Calculated properties

revTPSS run on CoI3 (C2/m), sheet, 3 layers finished: ionization energy = 5.5 eV
DFT-PBEsol run on CsMgTlCl6(11-20) surface (P312), 9.9 Å thin film finished: ionization energy = 7.0 eV
DFT (LDA) run on Rb4IrO4(010) surface (C2/m), 6.5 Å thin film finished: ionization energy = 0.9 eV
DFT-PBEsol run on GaBN2(11-20) surface (P3m1), 4.3 Å thin film finished: ionization energy = 5.2 eV